Computed values

| Crystal | Space group | Theory | Result |
|---|---|---|---|
| Ag2MgSnS4 | I-42m | HSE | calculated minimum direct energy gap 1.64 eV |
| monoclinic Bi2Te3·4H2O | Cm | HSE | calculated minimum direct energy gap 1.70 eV |
| cubic Ba2AuAs | Fm-3m | HSE | calculated minimum direct energy gap 1.23 eV |
| monoclinic Ga8Sn3Te17 | Pm | HSE | calculated minimum direct energy gap 0.75 eV; bandgap calculated with spin–orbit coupling (SOC) 0.59 eV |
| Na2InAlSn4 | Cc | HSE | calculated minimum direct energy gap 0.85 eV |
| trigonal Pb3Bi2Te6 | P3112 | HSE | calculated minimum direct energy gap 1.12 eV |
| zuktamrurite (FeP2) | - | HSE | calculated minimum direct energy gap 2.05 eV |
| tetragonal Na2Ag4PbBr4Cl4 | I4/mmm | HSE | calculated minimum direct energy gap 2.50 eV |
| orthorhombic BeAlCrSe4 | Imma | HSE | calculated minimum direct energy gap 1.79 eV |
| tetragonal LiBe4V3N8 | P-4 | r²SCAN | calculated minimum direct energy gap 1.74 eV |
| monoclinic (NOF2)(BF4) | C2 | HSE | calculated minimum direct energy gap 4.13 eV |
| tetragonal Ge2Si2OS7 | I41/a | HSE | calculated minimum direct energy gap 3.75 eV |